Simulation summary

Crystal	Space group	Case	Functional	Direction-averaged surface stress (tensile positive) [N/m]
SeSn3Te2	P-3m1	(0001)-oriented surface, top layer half a layer of Se, then Sn	r²SCAN+rVV10	0.7
Gd5Ir2	C2/c	(0 0 1)-oriented surface, top layer GdIr, then Gd	r²SCAN	0.9